Simulation summary

* NiAuSn4 (P21/c, #14): GAM density of states within about 0.4 eV of the Fermi energy 0.438 states/eV per atom
* Pd6NiCu (C2/m, #12), Pd_Cu^×, 32-site supercell: DFT (r2SCAN) density of states within about 0.4 eV of the Fermi energy 1.074 states/eV per atom, spin polarization P close to the Fermi level -34.45 %, total spin moment per cell 11.32 Bohr magnetons, highest spin magnetic moment among all atomic sites 1.216 Bohr magnetons
* Ti5Se4 (I4/m), Cr substituting for Ti (7-fold site), 1 in 15: DFT (PBEsol) density of states within about 0.4 eV of the Fermi energy 0.685 states/eV per atom
* Sr4Ir4Ga2SiGe (I4mm): BEEF-vdW density of states within about 0.4 eV of the Fermi energy 0.495 states/eV per atom, ΔH_mix relative to Sr2Ir2GaGe (P4mm) and Sr2Ir2GaSi (P4mm) -0.739 meV atom⁻¹